DFT results

cubic Laves phase NaPt2; DFT (PBEsol) (remark: without LO-TO splitting); top optical phonon: 247 cm⁻¹
TiPtSi (space group F-43m); PET-OMAD-S (machine-learned potential) (remark: without LO-TO splitting); top optical phonon: 301 cm⁻¹